First-principles data

| Crystal | Case | Functional | Remark | Isotropic ²⁹Si hyperfine coupling a [MHz] | Axial ²⁹Si hyperfine coupling b (A∥ = a + 2b) [MHz] |
|---|---|---|---|---|---|
| 4H-silicon carbide | silicon-site silver, 4H polytype, charge -2, spin 1/2, on the hexagonal site of Si, about C1 symmetry, nucleus: Si with 4 C at 1.83 to 1.90 Å, 4.94 Å from the atom with the most spin | PBEsol on HSE06 geometries | rough, as it's sensitive to the k-mesh; the isotropic part lacks core polarization | 10.9 | -0.85 |